DFT results

At the r2SCAN+rVV10 level, orthorhombic LaI2Br (021) in Cmcm, #63 shows an ionization potential of 6.68 eV.

According to HSEsol, Mg7Be16Sb2Te23 in P1 has a cell volume per atom of 25.4 Å3/atom.

At the HSEsol level, tetragonal Ca3Al2O5F2 in I4/mmm, #139 shows a theoretical bandgap of 5.48 eV.

At the LDA against the same mixture relaxed again level, hexagonal LaCeO2 in P-6m2, #187 (compare: mixture) shows a LDA energy relative to the mixture of competing phases of 179 meV/atom.

At the r2SCAN+U level, tetragonal VO2 in I4/m, #87 shows a ΔE_f of -2.40 eV atom⁻¹. In experiments on V2O4 (P21/c), the formation enthalpy is -342 kcal/mol (298 K).

At the r2SCAN+rVV10 level, tetragonal Ba2CaMoO6 in I4/m, #87 shows an energy of the next band above the CBM at the same k-point, relative to the CBM of 1.05 eV, a smallest separation ΔE_min to the next band for near-edge hole states of 0.00 eV, an effective hole mass m_h* along the direction of smallest mass of 2.54 m0, a largest principal effective mass of holes of 3.28 m0, an energy separation between the VBM and the opposite-spin valence band edge of 0.00 eV and a VB1–VB2 splitting at the VBM of 0.47 eV.

According to DFT (r2SCAN), the (132) surface of Ti3Ru6AlSi2 in Immm has a surface formation energy of 2.62 J m⁻².

At the r2SCAN+rVV10 level, monoclinic NaPb2BiSe4 in C2/m, #12 shows a net magnetization of 0.00 μB per atom.

According to DFT (r2SCAN), the point defect He_i in rhombohedral Hf2RhPdSnAs in R3m, #160 has an E_bind (single He interstitial) of -1.07 eV, a ΔV_rel(He_i) of 2.7 Å3 and a ΔM_tot of the cell on adding one He atom of 0.00 μB.

At the HSE06 (on a learned potential's structures, which DFT didn't relax again where its forces were small, with any size correction from that potential's own relaxations, and in HSE06's lattice) level, triclinic La5Al3Ge3O18 in P-1, #2 (ion: Cu, by: interstitial, directions: 1) shows a HSE06 migration barrier of interstitial Cu along the lowest-energy path of 5.91 eV.

According to DFT (r2SCAN), orthorhombic Ba2MgO3 (110) in Immm, #71 (remark: may be polar) has a surface formation energy of 0.76 J m⁻².

According to DFT (r2SCAN), Mn2Fe3Ge3 in Cmcm has a ΔE_f of -0.07 eV atom⁻¹.